DFT results

| Formula | Space group | Functional | Result |
|---|---|---|---|
| HgPb5Bi2 | I4/mmm | r2SCAN+rVV10 | cell volume per atom 30.1 Å³ per atom |
| orthorhombic perovskite KCdF₃ | - | r2SCAN, an upper bound | energy gain from the polar distortion 0.0 meV/atom; polarisation reversal barrier 0.0 meV/atom |